Computed values

one additional F atom incorporated in an amorphous Ta₃₆Si₁₄N₅₀ matrix, mean across supercells / r2SCAN meta-GGA (remark: not checked against measurements; a cell of the glass isn't fully settled; the settled glass's own saddles weren't calculated, which makes the barrier unsure; a most stable site has a host atom moved to another place, and a lower one may have been missed; a learned potential made the glass) / ZPVE correction to the diffusion activation energy 0.00 eV